[DFT (r2SCAN)] Al (aluminum) (space group Fm-3m), freestanding 0.4 nm (100) film, 2-layer slab at 300 K, current in the [001] direction (remark: not checked against measurements): ballistic conductance per unit width = 9.10 G₀/nm, Sharvin conductance per unit cross section GSh/A = 1.77 ×10¹⁵ S/m², per-area ballistic conductance ratio (G/A)/(G/A)_bulk = 1.20, fraction of bulk conductivity at the same constant scattering time = 1.10
[RPBE on rescaled r2SCAN geometries] Al3Sc (space group Pm-3m), free-standing 2.36 nm thick (111) film, 10 atomic layers: Fermi-level DOS per atom = 0.387 states/(eV atom)
[ωB97M-V//ωB97X-D3(BJ)] EI fragmentation Nb(SH)3 + e⁻ → [SH]⁺ + Nb(SH)2 + 2e⁻ (gas phase) (remark: not checked against measurements; the neutral has a lower form): thermochemical threshold Eth(0 K) = 13.89 eV
[r2SCAN+rVV10] rutile TiO2, (001) film at 0% biaxial strain, space group P42/mnm (remark: not checked against measurements): fraction of O character at the top of the valence band = 0.97, CBM Ti fraction = 0.96
[r2SCAN-D4/SMD//B3LYP-D4] the aqueous reaction HF + H4O7Si4 (SMILES O[Si]12O[SiH]3O[SiH](O[SiH](O3)O1)O2) → H5FO7Si4 (SMILES O[SiH]1O[SiH]2O[SiH](O1)O[Si](O)(F)O2), undissociated molecules at 1 mol/L in pure water, no explicit solvent (remark: checked against only a few measurements; the continuum hydrates HF too weakly): ΔG at 25 °C = -86.2 kJ mol⁻¹
[DFT (r2SCAN)] silicon vacancy (V_Si) in the vicinity of the Si(001)-Si3N4 interface, 9.3 Å from interface 2 into the Si, bonded to 4 Si atoms (remark: one site in one model; one charge is only metastable; a nearby site is lower; a lower state of another sort isn't counted; the same calculation in HSE06 missed its lab check): +2/+1 trap level above the silicon valence band edge = -0.15 eV
[r2SCAN+rVV10//rev-vdW-DF2] Al(acac)I2 on the Al/Rh-terminated RhAl(110) surface, acac: acetylacetonate (remark: the same calculation in rev-vdW-DF2 missed its lab check on binding energies; an adsorbate has partly split; some starts fell apart, so it may be short-lived): adsorption Gibbs free energy ΔG_ads(T, p) at T = 200 °C and p = 10 Pa, harmonic approximation = -2.04 eV, adsorption Gibbs free energy ΔG_ads(T, p) at T = 300 °C and p = 10 Pa, harmonic approximation = -1.75 eV, adsorption Gibbs free energy ΔG_ads(T, p) at T = 400 °C and p = 10 Pa, harmonic approximation = -1.47 eV
[harmonic transition-state theory on r2SCAN+rVV10//rev-vdW-DF2] dissociation step *Ti(HCl)(NH2)Cl3 → *Ti(NH2)Cl3 + *HCl on the (100) facet of TiN terminated by both N and Ti (remark: the same calculation in rev-vdW-DF2 missed its lab check on barriers; freeing the products takes more than this barrier; only an estimate, as no saddle converged; a reactant or product has no intact minimum): log10 of the forward rate constant in s⁻¹ at 200 °C = 10.8, log10 of the forward rate constant in s⁻¹ at 300 °C = 11.1, log10 of the forward rate constant in s⁻¹ at 400 °C = 11.2
[HSE06 on r2SCAN geometries] InGaZnO4 (amorphous), O atom (neighbours Ga at 1.87 Å (which has 4 O), Zn at 1.93 Å (4 O), In at 2.08 Å (5 O); 2.76 Å from the defect) at an O vacancy (charge +2; the missing O was bonded to 2 In and 1 Zn; nearest metals Zn at 2.0 Å, In at 2.1 Å, In at 2.3 Å, Zn at 2.7 Å and Zn at 3.1 Å) (remark: such values missed their lab check; a learned potential made the glass): ¹⁷O C_Q = 6.64 MHz, asymmetry parameter of the nuclear quadrupole interaction = 0.51
[PBEsol on rescaled r2SCAN geometries] NiAl (nickel monoaluminide) (space group Pm-3m), freestanding 1.07 nm (111) film, 13 atomic planes, Al termination on each side, ordered O adsorption on the top surface at 7.1 atoms nm⁻²: DOS(EF) normalised by the number of atoms in the conductor = 0.260 states/(eV atom)
[r2SCAN on HSE06 geometries] baddeleyite-type hafnia, O_i, spin-1/2 center with charge -1 and roughly C1 symmetry (remark: this charge is never the stable one): spin population summed over all Hf atoms = -0.04 electrons, spin population summed over all O atoms = 1.04 electrons
[r2SCAN+rVV10] isolated Co adatom on a pseudomorphic Nb monolayer on Ta(110) (remark: functionals disagree on its spin; the added element's arrangement is assumed): dTS(ad–Nb), shortest, lowest-barrier hop = 2.43 Å, height above the topmost atom of the clean surface at the saddle point of the lowest-barrier hop = 1.88 Å, net Bader charge at the saddle point of the lowest-energy hopping path = -0.46 e, adatom spin moment magnitude (Hirshfeld) at the lowest-barrier hopping saddle point = 1.88 Bohr magnetons
[harmonic transition-state theory on RPBE//rev-vdW-DF2] elementary step SiF2I* + * → SiFI* + F* on C54-TiSi2(111) with Si termination: log10 of the forward rate constant in s⁻¹ at 200 °C = 7.3, log10 of the forward rate constant in s⁻¹ at 300 °C = 8.2, log10 of the forward rate constant in s⁻¹ at 400 °C = 8.9, 300 °C reverse rate constant per site at unit coverages, log10(k/s⁻¹) = 10.7
[DFT (r2SCAN)] amorphous indium gallium zinc oxide with an atomic ratio of In:Ga:Zn = 1:3:6, O atom (bonded to 4 Zn; 3.03 Å from the defect) at an O vacancy holding two H (charge +2; as one H on metal and a hydroxyl; the missing O was bonded to 1 In, 1 Ga and 2 Zn; nearest metals Ga at 1.9 Å, Zn at 2.0 Å, Zn at 2.2 Å, In at 3.1 Å and Ga at 3.5 Å) (remark: not checked against measurements; a learned potential made the glass; without the cell's charged background, about 0.2 eV higher per unit of positive charge; with the core hole its sign may differ): initial-state chemical shift of the O 1s binding energy from its mean in the defect-free film = 0.50 eV, initial-state ΔBE(O 1s) vs. the same atom without the defect = 0.33 eV
[transition-state theory on r2SCAN+rVV10] bare (110) face of molybdenum, reaction [C4H9S]* + InMe3 → Me* + [C4H9S]InMe2* (InMe3 = trimethylindium) at a full inhibitor layer of butanethiol (bound by BuSH → C4H9S* + ½ H2; 5.9 per nm²), less one molecule per cell,, 1.54 nm² supercell, gas pressure 10 Pa (remark: not checked against measurements; from a constrained structure, not a true saddle; other bonds change too; the product can fall back, so it assumes a further step that takes 1 s; the separated products may be too high; with estimated vibrations): log10 of the site-normalized net reaction rate in s⁻¹ at 150 °C, with competing channels neglected = -5.5, log10 of the site-normalized net reaction rate in s⁻¹ at 250 °C, with competing channels neglected = -7.2, log10 of the site-normalized net reaction rate in s⁻¹ at 350 °C, with competing channels neglected = -8.4
[rev-vdW-DF2] reaction Al(N(CH3)2)(Me-amd)* → Al(N(CH3)2)* + Me-amd* on Al-terminated RuAl(100), Me-amd: N,N'-dimethylacetamidinate (remark: this method missed its lab check): forward activation barrier from the adsorbed reactant = 0.36 eV
[RPBE//r2SCAN+rVV10] a rearranged form of amorphous SiO2 with OH, after replacing 1.4 OH per nm² by Cl, 1.45 nm² cell (remark: one patch of a glass that a learned potential made): E_vac(modified) − E_vac(unmodified), each relative to the potential deep in the slab = 0.28 eV
[r2SCAN on HSE06 geometries] diamond cubic silicon, Cr_i–Ge_Si complex, charge +1, spin 5/2, about C2v symmetry, nucleus: Si with 4 Si at 2.33 to 2.42 Å and 1 Cr at 2.47 Å, 2.47 Å from the atom with the most spin, mean of 2 alike: spin-up minus spin-down electron count in the atom's Voronoi cell = 0.109 electrons
[ωB97X-D3(BJ)] gaseous AgCl(PMe3)⁻, doublet, anion of: chloro(trimethylphosphine)silver (remark: the ion is at best metastable): Ag Hirshfeld charge = -0.37 e, Cl Hirshfeld charge = -0.58 e, Hirshfeld charge on the trimethylphosphine ligand = -0.05 e, Hirshfeld atomic spin population of silver = 0.87, Hirshfeld atomic spin population of chlorine = 0.03, trimethylphosphine ligand spin population (Hirshfeld analysis) = 0.10
[harmonic transition-state theory on r2SCAN+rVV10//rev-vdW-DF2] SiBrCl3(ads) → SiCl3(ads) + Br(ads) on Si-terminated Mo3Si(110) (remark: the same calculation in rev-vdW-DF2 missed its lab check on barriers; an adsorbed state has a lower form, perhaps behind a barrier; DFT didn't follow the whole path): log10 of the forward rate constant in s⁻¹ at 200 °C = 9.5, log10 of the forward rate constant in s⁻¹ at 300 °C = 10.0, log10 of the forward rate constant in s⁻¹ at 400 °C = 10.3
[r2SCAN-D4//PBE0-D3(BJ)] gas-phase reaction NiF2 + H2 → NiHF + HF (remark: not checked against measurements; the saddle lies below the separated products; oxidative addition wasn't searched): single-step enthalpy barrier at 298 K from separated reactants = 68.8 kJ mol⁻¹
[DFT (r2SCAN)] amorphous indium gallium zinc oxide with an atomic ratio of In:Ga:Zn = 5:1:3, O atom (bonded to 3 In and 1 Zn; 3.49 Å from the defect) at an O vacancy (charge +2; the missing O was bonded to 2 In and 1 Zn; nearest metals Zn at 2.2 Å, In at 2.3 Å, In at 2.7 Å, Zn at 3.2 Å and In at 3.3 Å) (remark: not checked against measurements; a learned potential made the glass; without the cell's charged background, about 0.2 eV higher per unit of positive charge; with the core hole its sign may differ): initial-state chemical shift of the O 1s binding energy from its mean in the defect-free film = -0.10 eV, initial-state ΔBE(O 1s) vs. the same atom without the defect = -0.03 eV
[r2SCAN on r2SCAN+rVV10 geometries] t-ZrO2 (110) slab in vacuum (P42/nmc, 6 cation layers), indexed with a = 3.6 Å, b = 3.6 Å, c = 5.2 Å, clean slab biaxially strained by +1.5%, symmetry fixed (remark: not checked against measurements): bulk energy change from the unstrained monoclinic (P21/c) phase to the parent crystal at the slab's strain = 90.9 meV per cation
[DFT (r2SCAN)] wz-GaN:Li,P with 8.33% Li and 8.33% P as percentages of all cation sites, cell and ions relaxed to zero stress, single Ga40Li4P4N48 SQS cell (remark: not checked against measurements): longitudinal acoustic velocity along c (open circuit) = 7.52 km/s